Calculated properties

| Crystal | Symmetry | Theory | Result |
|---|---|---|---|
| Ca3MgNi | No. 12 | r2SCAN | magnitude of the Ni quadrupole coupling constant 2.38 MHz; highest Ni NQR frequency 1.25 MHz |
| Rb6HgO2 | No. 162 | r2SCAN+rVV10 | magnitude of the Hg quadrupole coupling constant 84.7 MHz; highest Hg NQR frequency 42.4 MHz |
| BaAuCrTe3 | No. 11 | r2SCAN+rVV10 | magnitude of the Au quadrupole coupling constant 80.3 MHz; highest Au NQR frequency 40.5 MHz |
| RbAuGeS3 | No. 12 | r2SCAN+rVV10 | magnitude of the Au quadrupole coupling constant 760 MHz; highest Au NQR frequency 380 MHz |
| LaAuSi2 | Cmcm | r2SCAN | magnitude of the Au quadrupole coupling constant 40.0 MHz; highest Au NQR frequency 20.9 MHz |
| Co2NiIr | I-4m2 | r2SCAN | magnitude of the Ir quadrupole coupling constant 9.40 MHz; highest Ir NQR frequency 4.70 MHz |
| NaAuSn | No. 62 | r2SCAN | magnitude of the Au quadrupole coupling constant 244 MHz; highest Au NQR frequency 123 MHz |
| BaSr3Ir | No. 36 | r2SCAN+rVV10 | magnitude of the Ir quadrupole coupling constant 239 MHz; highest Ir NQR frequency 120 MHz |